First-principles data

| Crystal | Space group | Case | Theory | Remark | Result |
|---|---|---|---|---|---|
| Ru_Al in NiAl(100) (Al termination, depth 2.9 Å) | - | - | BEEF-vdW on rescaled rev-vdW-DF2 geometries | the same calculation in rev-vdW-DF2 missed its lab check on pure metals; the clean slab may be magnetic | substitutional formation energy E<sub>form</sub> (Ru supplied by solid ruthenium, Al removed to solid aluminum) 1.35 eV |
| hexagonal La<sub>2</sub>O<sub>3</sub> | - | Ti incorporated on the La sublattice, charge 0, spin 1/2, about Cs symmetry, nucleus: O with 1 Ti at 1.98 Å and 3 La at 2.36 to 2.37 Å, 1.98 Å from the atom with the most spin | HSE06 | - | smallest-magnitude principal value of the ¹⁷O hyperfine tensor 6.31 MHz; ¹⁷O HFC principal value A<sub>ii</sub> (second largest in magnitude) 6.89 MHz; oxygen-17 hyperfine interaction tensor eigenvalue farthest from zero -11.4 MHz; A<sub>iso</sub>^core(¹⁷O) 3.05 MHz |
| amorphous HfO2 with 6.7 OH per nm² | - | surface O atom (bonded to Hf, and to Si of the adsorbate; 0.2 Å above the adsorbate-free surface's top heavy atom) beside reacted SiBr4 (split into Br3Si (on O) and Br (on Hf)), coverage 0.84 per nm² | r²SCAN ΔSCF on r²SCAN+rVV10 geometries | its lab check passed, but had no case like this; one small patch, and a learned potential made the glass; other products may be lower | O 1s core ionization energy (relative to the vacuum level of the surface with no adsorbate, calibrated using one experimental peak) 535.23 eV; E<sub>B</sub>(O 1s) − E<sub>B</sub>(substrate O 1s) 0.88 eV; O 1s core-level shift excluding final-state screening, relative to the same line of the substrate 0.17 eV; final-state term of ΔE<sub>B</sub>(O 1s) relative to the substrate peak 0.71 eV |
| HCl-modified H:Si(100)-(2×1) (1.7 added HCl/nm², originally one H per dimer atom) | - | recoil ejection of H from the surface, T = 0 K, cell area A = 1.18 nm², outward recoil ⊥ surface, H bound to 1 surface Si, height −0.56 Å relative to the topmost atom | r2SCAN | this method missed its lab check on differences between elements' cohesive energies | frozen-geometry removal energy E<sub>rem</sub> of neutral H 3.50 eV |
| O vacancy with added F near the interface of Hf<sub>0.5</sub>Zr<sub>0.5</sub>O<sub>2</sub>/SiO<sub>2</sub> on Si(001) | - | depth 0.1 Å in the amorphous Hf<sub>0.5</sub>Zr<sub>0.5</sub>O<sub>2</sub>, from interface 2 (the first interface between SiO<sub>2</sub> and Hf<sub>0.5</sub>Zr<sub>0.5</sub>O<sub>2</sub>) | HSE06 | one site in one model | spin-only total magnetic moment of the supercell, charge state +1 0.00 μB; d<sub>min</sub> of the F atom (bond to Zr, q = +1) 2.147 angstrom; IAO-based partial atomic charge on F at total charge +1 -0.52 e |
| SiH<sub>2</sub>I<sub>2</sub>(ads) on NiSi<sub>2</sub>(111) (Si-term., 5.2 CH<sub>2</sub>CHCH<sub>2</sub>/nm² preadsorbed) | - | 1.15 nm² of surface per periodic cell | r²SCAN+rVV10//rev-vdW-DF2 | the same calculation in rev-vdW-DF2 missed its lab check on clean surfaces; the surface itself rearranges; the layer has a lower arrangement that the search missed; the search may have missed a lower arrangement of the layer | E<sub>ads</sub> (negative if bound) -0.55 eV; change in adsorption energy relative to the clean surface (positive = weaker binding) 0.00 eV |
| bare, unpassivated (-111) surface of the monoclinic polymorph of ZrO<sub>2</sub> | - | In atom (bonded to 3 C, and to O of the surface) of intact adsorbed InMe3, adsorbed at a surface density of 0.75 × 10¹⁴ per cm² | PBEsol ΔSCF on r²SCAN+rVV10 geometries | its lab check passed, but had no case like this; its calibration, in a metal, may not carry over | In 3d5/2 core ionization energy (relative to the vacuum level of the surface with no adsorbate, calibrated using one experimental peak) 448.81 eV |
| ordered Hf<sub>0.5</sub>Zr<sub>0.5</sub>O<sub>2</sub> | Cmmm | interstitial Pt atom | DD-RSH-CAM | a further charge may be stable; a lower state may be missing; the carriers may be the host's own; a charge may not be stable; this method missed its lab check | lowest stable charge state -4 e |
| antipolar orthorhombic (Pbca) Hf<sub>0.5</sub>Zr<sub>0.5</sub>O<sub>2</sub> co-doped with 3.12 cat.% Mg and 6.25 cat.% Ta | - | cell and ions relaxed to zero stress, single Zr<sub>15</sub>Hf<sub>14</sub>Ta<sub>2</sub>MgO<sub>64</sub> SQS cell | r²SCAN+rVV10 | - | effective number of nearest neighbors of Ta 6.7; mean bond length around Ta 2.049 angstrom; effective number of nearest neighbors of Hf 6.8; mean bond length around Hf 2.133 angstrom; effective number of nearest neighbors of Zr 6.8; mean bond length around Zr 2.145 angstrom |
| aqueous-phase Si–Br bond breaking by F⁻ attack on a SiH(SiH<sub>3</sub>)<sub>2</sub>–Br cluster representing silicon after halogen etching | - | 1 M etchant, 3 more waters treated explicitly, associative channel | ωB97M-V/C-PCM//B3LYP-D4 | this method missed its lab check; no saddle was found, so a constrained structure stands in for it | ΔG<sub>TS2</sub> relative to the free reactants (Si-Br breaking, T = 25 °C) -55.9 kJ mol⁻¹ |
| cubic Au | Fm-3m | B diffusing interstitially, at the top of the highest barrier on the 3D diffusion pathway, 4 Au neighboring B | r2SCAN | - | lower B vibrational frequency ħω normal to the jump path in a rigid host lattice 73 meV; energy ħω of the higher of the two B modes transverse to the diffusion path (frozen lattice) 73 meV |
| non-crystalline Ga-Zn oxide of metal composition Ga:Zn = 2:1 | - | O atom (bonded to 2 Ga and 1 Zn; 3.63 Å from the defect) at interstitial H (charge -1; as a hydroxyl; nearest metals Ga at 2.4 Å, Zn at 2.4 Å, Zn at 2.5 Å, Ga at 3.0 Å and Ga at 3.4 Å) | HSE06 on r²SCAN geometries | such values missed their lab check; a learned potential made the glass; metals trap two of the electrons; includes a lasting rearrangement of the glass | ¹⁷O C_Q 5.64 MHz |
| wurtzite-type AlN with magnesium substituted on 6.25% and molybdenum on 2.08% of the cation sites | - | σ = 0, Al<sub>44</sub>Mg<sub>3</sub>MoN<sub>48</sub> SQS (one configuration), homogeneous P reversal, wurtzite → h-BN-like → inverted wurtzite | r²SCAN+rVV10 | - | transition-state volume per cation 19.96 Å3; (c/a)_TS 1.308; calculated electronic band gap (at the transition state) 0.72 eV |
| cubic W | Im-3m | freestanding (110) thin film (t = 1.12 nm), 5 atomic layers thick, top surface covered by an ordered fluorine overlayer at 7 atoms nm⁻² | RPBE on rescaled r²SCAN geometries | - | Fermi-level DOS normalized per conductor atom 0.646 states/(eV atom) |
| a rearranged form of bare β-Si3N4(0001), after adsorbing 4.0 H per nm² | - | 1.50 nm² cell | r²SCAN+rVV10 | - | average Bader charge, before surface modification, on surface Si atoms that receive 1 added H 3.05 e; ⟨q<sub>Bader</sub>⟩ after modification, surface Si coordinated by 1 added H 3.09 e; pre-modification average Si–N back-bond distance (bonds that remain unbroken) at surface Si sites that bind 1 added H 1.696 angstrom; mean Si–N back-bond length after modification, intact back bonds of surface Si bonded to 1 added H 1.774 angstrom |
| the aqueous cleavage of the Si-H bond of SiH(SiH3)2-H (a cluster model of silicon) by HF | - | 2 further explicit waters, etchant at 1 mol/L, associative path | ωB97M-V/SMD//B3LYP-D4 | this method missed its lab check | Gibbs free energy of the reactant complex relative to the separated reactants at 25 °C 28.8 kJ mol⁻¹; G<sub>rel</sub> of the 1st TS (Si–F formation with 2-fold H transfer, 25 °C, separated reactants as reference) 114.8 kJ mol⁻¹; ΔG<sub>IM</sub> relative to the sum of the isolated reactants (adduct intermediate, T = 25 °C) 110.2 kJ mol⁻¹; G<sub>rel</sub> of the product complex (25 °C, reference: infinitely separated reactants) -34.6 kJ mol⁻¹ |
| BiSbTe3 | P2/m | interstitial B, an ordered alloy | DD-RSH-CAM + a hydrogenic model with r²SCAN's band mass | an unsure finite-size correction; a lower state may be missing; spin-orbit coupling matters here, and is left out; this method missed its lab check | (0/+) level relative to the valence band maximum 0.47 eV; (0/+) level's depth below the conduction band minimum 0.00 eV |
| single layer of NbOI<sub>2</sub>-type NbOCl<sub>2</sub> | - | at +4% strain along the halogen-bridged axis with the other axis held, in a form with no polar shift, on the polar form's lattice | LDA | not checked against measurements | total energy with respect to the polar structure 1.5 meV per 8-atom cell |
| Pd_Al in Al<sub>3</sub>Ti(110) (Al termination, depth 4.0 Å) | - | - | rev-vdW-DF2 | - | h_Pd above the clean-surface top atomic plane -3.88 angstrom; shift of Pd from its lattice site 0.08 angstrom; distance from the palladium atom to its nearest aluminum neighbor 2.76 angstrom; distance from the palladium atom to its nearest titanium neighbor 2.78 angstrom; Bader net atomic charge Q(Pd) -1.59 e; maximum host-atom displacement 0.15 angstrom |
| 3C-SiC | F-43m | Al on Si's site next to C on Si's site, in its lowest form at each charge | r2SCAN | not checked against measurements | defect relaxation volume for q = 0 -6.1 Å3; lower bound over defect orientations of the formation energy change per unit tensile biaxial strain in the (001) plane, defect charge 0 79 meV/%; largest (most positive or least negative) strain derivative of the formation energy among defect orientations, (001) biaxial tension, q = 0 136 meV/%; strain derivative of the defect formation energy for uniaxial stress along [110] (tensile strain positive), charge state 0, minimum over defect orientations 35 meV/%; dE_f/dε for uniaxial stress ∥ [110] (ε > 0 in tension, q = 0, max. over orientations) 91 meV/% |
| GaAs | - | Be incorporated on the Ga sublattice neighboring an interstitial H atom, charge 0, atom: As with 1 H at 1.53 Å and 3 Ga at 2.46 to 2.47 Å, 1.5 Å from the defect | r2SCAN | - | ground-state Bader charge of As -0.22 e; Bader charge difference Δq of As (defective minus pristine crystal) 0.45 e |
| non-crystalline Ga-Zn oxide of metal composition Ga:Zn = 1:1 | - | Ga atom (bonded to 4 O; 3.86 Å from the defect) at an O vacancy (charge +2; the missing O was bonded to 1 Ga and 2 Zn; nearest metals Zn at 1.9 Å, Ga at 2.4 Å, Zn at 2.4 Å, Ga at 2.7 Å and Zn at 2.8 Å) | LAK on r²SCAN geometries | such values missed their lab check; a learned potential made the glass | ⁷¹Ga quadrupole coupling C_Q (eQV_zz/h) 21.0 MHz |
| amorphous In-Zn oxide (In:Zn = 1:1) | - | In atom (neighbours O at 2.13, 2.19, 2.20, 2.23 and 2.26 Å; H at 1.95 Å; nearest metal Zn at 3.07 Å; 1.95 Å from the defect) at an O vacancy holding one H (charge -1; as H on metal; the missing O was bonded to 3 In; nearest metals In at 2.1 Å, In at 2.2 Å, In at 2.3 Å, Zn at 3.1 Å and Zn at 3.2 Å) | r2SCAN | such values missed their lab check, which had only other elements; a learned potential made the glass; it may ionize in a larger cell; metals trap two of the electrons, and in HSE06 such forms are almost never as stable as charge +1 | ¹¹⁵In NMR quadrupolar coupling parameter C_Q -133 MHz; quadrupole asymmetry parameter η 0.62 |
| Au segregated at the Σ9 (221)[1-10] symmetric tilt grain boundary in bcc Mo | - | one solute per 0.89 nm² of boundary area | r2SCAN | not checked against measurements | ΔE<sub>seg</sub>,FS from substitutional bulk Mo, minimum-energy site on either fracture surface, negative if bound -2.42 eV |
| Cu(111) (clean surface) | - | C atom (bonded to 3 H and N; one of 3 alike) of intact adsorbed AlH3(NMe3), adsorbed at a surface density of 1.14 × 10¹⁴ per cm² | RPBE ΔSCF on r²SCAN+rVV10 geometries | its lab check passed, but had no case like this; at best metastable, as a reacted form is lower; the hole is probably overscreened in this small cell; a charge-transfer final state, so the main line may lie higher | E<sub>B</sub>(C 1s) (E<sub>F</sub> = 0, calibrated to one experimental line) 287.12 eV |
| amorphous indium gallium zinc oxide with an atomic ratio of In:Ga:Zn = 1:4:1 | - | nearest metal to an H on metal at an O vacancy holding two H (charge +2) | r2SCAN | such values missed their lab check; a learned potential made the glass; some sites include a lasting rearrangement of the glass | average magnitude of C_Q(⁷¹Ga) over 7 such Ga sites 20.3 MHz; smallest absolute ⁷¹Ga NQCC (C_Q) across 7 sites where that atom is Ga 16.0 MHz; maximum absolute ⁷¹Ga quadrupolar coupling constant C_Q among 7 sites where that atom is Ga 25.6 MHz; 1σ spread in the absolute ⁷¹Ga quadrupole coupling constant C_Q across 7 sites where the atom is Ga 3.2 MHz |
| bare (10-10) surface of AlN | - | band of the antisymmetric C-H stretch of CH3 bonded to N (the highest in wavenumber of 3 such; one mode per cell) at the reacting site after the step Hf(NMe2)4 → Hf(NMe2)3* + NMe2*, cell covering 0.9 square nanometres | HSE06-D3(BJ) | the product may have lower forms | ω<sub>harm</sub> 3135 cm^-1 |
| bilayer of GaSe-type Ga2SSe (S-Ga-Ga-Se from the bottom) on GaSe sliding from AbbA BccB to AbbA CaaC stacking | - | registry given bottom first, anions in caps, strained to a shared lattice constant a | r²SCAN+rVV10 | not checked against measurements | interlayer binding energy (in AbbA BccB stacking) 14.96 meV/Å²; sliding barrier (out of AbbA BccB stacking) 15.00 meV per unit cell; sliding barrier per area (out of AbbA BccB stacking) 1.261 meV/Å²; sliding barrier (out of AbbA CaaC stacking) 13.43 meV per unit cell |
| SiO<sub>2</sub> (amorphous, surface OH: 4.1 nm⁻²) | - | band of the Hf-O stretch of OH bonded to Hf (the higher in wavenumber of 2 such; one mode per cell) at the reacting site after the step O-H* + O-Hf(OH)3* → (O)2Hf(OH)2* + H2O (earlier: HfCl4 binds at O-H and loses Cl as HCl, then H2O replaces the grafted group's Cl with OH, releasing HCl (three times)), cell covering 1.5 square nanometres | PBEsol | not checked against measurements; one small patch, and a learned potential made the glass; the product may have lower forms | integrated IR absorption intensity per cell, polarised along the surface normal 81 km/mol |
| bixbyite In2O3 | Ia-3 | N on O's site next to interstitial H, net spin 1 μB at charge +3 and 0 μB at charge +2, in a metastable form at charge +2 | HISS | it has rearranged away from the named sites; one charge is never the lowest (negative U); the pair isn't bound at some charges; the carrier changes its orbital on the way; the host also self-traps holes; from an extrapolated curve; such barriers missed their lab check, and real ones can be far lower | E<sub>b</sub>,p (classical, CC diagram, q = +2 before capture) 0.04 eV |
| amorphous In-Zn oxide (In:Zn = 1:2) | - | In atom (neighbours O at 2.12, 2.14, 2.15, 2.30 and 2.34 Å; nearest metal Zn at 3.18 Å), defect-free, quenched sample 7 | HSE06 ΔSCF on r²SCAN geometries | not checked against measurements; a learned potential made the glass | ΔE<sub>B</sub>(In 3d) with respect to the pristine-film In average 0.55 eV |
| the fourth transition state in the aqueous cleavage of the In-O bond of In(OH)2(H2O)-OSi(OH)3 (a cluster model of a silicate of In) by H2O2 (keeping its O-O bond) | - | 3 further explicit waters, etchant at 1 mol/L, a path on which the metal first binds the new group; at this point: In-O breaks | ωB97M-V/SMD//B3LYP-D4 | a structure keeps a stray imaginary mode | WBI(In–O_leaving) 0.05; IAO charge on the central In atom 1.58 e; charge of the departing O atom in the intrinsic atomic orbital basis -0.93 e |